DFT results

With r2SCAN meta-GGA, we obtain for InScO3 (R3c) a G_Hill of 75.82 GPa, a Young's modulus (Voigt–Reuss–Hill average) of 199.6 GPa, a stiffness matrix element C11 of 306.3 GPa, a stiffness matrix element C12 of 156.0 GPa and a stiffness matrix element C13 of 121.3 GPa. Calculations on BaLaZr2O6 (No. 123) (in the unit cell of BaLaTi2O6) with HSE06 hybrid DFT yield a DOS near E_F (about ±0.2 eV) of 0.231 states/eV per atom.